Computed values

## WN in Pm-3m, neutral W vacancy, 48-atom cell
HSE06 results
density of states within about 0.4 eV of the Fermi level: 0.202 states/eV per atom